## ScZnAlO4 in R3m, No. 160, -3.6% biaxial strain in the (0001) plane
PW91 results
remark: doubtful
hole conductivity effective mass (directional harmonic mean): 1.918 m_0

## wurtzite GaP in P6_3mc, No. 186, +1% uniaxial strain along [1-100]
WC results
hole conductivity effective mass (directional harmonic mean): 0.258 m_0
experiment: unstrained GaP (cubic, F-43m): hole mass = 0.6 m_e

## Ga2AlN3 in P3m1, No. 156, -1.5% uniaxial strain along [11-20]
PBE results
hole conductivity effective mass (directional harmonic mean): 0.497 m_0

## NaCuCl2 in R-3m, No. 166
r²SCAN+rVV10 results
remark: doubtful
hole conductivity effective mass (directional harmonic mean): 3.586 m_0

## ordered PbZr0.5Hf0.5O3 in Amm2, No. 38
PBE results
hole conductivity effective mass (directional harmonic mean): 0.613 m_0

## Ag2SiTeO6 in R3, +1.2% biaxial strain in the (0001) plane
LDA results
remark: doubtful: the gap is so narrow that the bands may be inverted
hole conductivity effective mass (directional harmonic mean): 1.580 m_0

## rutile (TiO2), +1.8% shear strain between [110] and [001]
PBEsol results
hole conductivity effective mass (directional harmonic mean): 2.990 m_0
strain energy: 1.106 meV atom⁻¹
τ: 2.139 GPa
experiment: unstrained TiO2 (anatase, I41/amd): hole mass = 0.8 m_e

## InAl3Sb4 in Pm, at 0.5 GPa
LDA results
hole conductivity effective mass (directional harmonic mean): 0.153 m_0

## ZnSnO3 in R32, No. 155
PBEsol results
hole conductivity effective mass (directional harmonic mean): 1.598 m_0

## BiAl3O6 in Pm, No. 6
PBEsol results
hole conductivity effective mass (directional harmonic mean): 1.177 m_0

## ScGaO3 in R32, No. 155
PBE results
remark: doubtful
hole conductivity effective mass (directional harmonic mean): 1.446 m_0

## rhombohedral Al4C3, -0.8% biaxial strain in the (0001) plane
PBE+D3 results
hole conductivity effective mass (directional harmonic mean): 0.796 m_0
strain energy: 2.027 meV atom⁻¹
mean in-plane stress σ_∥ (positive = tensile): -3.638 GPa

## CaHfO3 in Pm-3m, No. 221, on the lattice of CaTiO3
rev-vdW-DF2 results
hole conductivity effective mass (directional harmonic mean): 1.094 m_0

## Ge2ZrSnO6 in I4mm
PBEsol results
hole conductivity effective mass (directional harmonic mean): 1.066 m_0

## ordered Al0.5Sc0.25In0.25N in P2/m, No. 10
PBEsol results
remark: doubtful
hole conductivity effective mass (directional harmonic mean): 0.550 m_0

## YAlN2 in R-3m, No. 166
PBEsol results
hole conductivity effective mass (directional harmonic mean): 0.444 m_0